Simulation summary

We ran r²SCAN on Cu$_2$Ge$_2$Sm (space group I4/mmm, #139) (remark: 4f moments left out) and found that its total magnetic moment per atom is 0.00 μB/atom. When Th2Au2Cd (space group P4/mbm) is calculated with r²SCAN, the total magnetic moment per atom is 0.00 μB/atom. When NiZnGa4 (space group I4/mcm) is calculated with GGA-PBEsol, the total magnetic moment per atom is 0.00 μB/atom. We ran HSEsol on ordered Cu$_{2}$MgGeTe$_{3.75}$Se$_{0.25}$ (space group Cm) and found that its total magnetic moment per atom is 0.00 μB/atom. We ran r2SCAN+U+rVV10 on Pt$_{3}$CoO$_{6}$ (space group Cmmm) and found that its total magnetic moment per atom is 0.00 μB/atom. We ran r2SCAN+rVV10 on VHSe$_{2}$ (space group R3m) and found that its total magnetic moment per atom is 0.00 μB/atom. We ran GGA-PBEsol on Mn$_{2}$Ta Laves phase (remark: the magnetic order is undecided) and found that its total magnetic moment per atom is 0.00 μB/atom. We ran r2SCAN+U on Mo$_{4}$P$_{7}$O$_{24}$ (space group P$\bar{1}$) and found that its total magnetic moment per atom is 0.00 μB/atom. When Mo$_{2}$Hg$_{2}$O$_{7}$ (space group P$\bar{1}$) is calculated with r²SCAN, the total magnetic moment per atom is 0.00 μB/atom. When Ga$_{2}$Mo$_{2}$C (space group P6$_{3}$/mmc) is calculated with GGA-PBEsol, the total magnetic moment per atom is 0.00 μB/atom. When La2CuInW4O16 (space group P1) is calculated with HSE, the total magnetic moment per atom is 0.00 μB/atom. We ran r²SCAN on Cu$_{3}$Ni$_{4}$ (space group I4/mmm) (remark: the magnetic order is undecided) and found that its total magnetic moment per atom is 0.00 μB/atom.